Computed values

Co32Si15B in Pm
functional: r²SCAN
rigidity modulus: 112 GPa
Young's modulus: 288 GPa

TaKSeS in P6$_{3}$mc
functional: r2SCAN+rVV10
formation energy from the elements: -1.22 eV/atom